Simulation summary

crystal, space group, functional, modulus of rigidity (G) [GPa], Young's modulus [GPa]
hexagonal intermetallic Ca7Pt3, "P63mc, #186", r2SCAN, 12, 32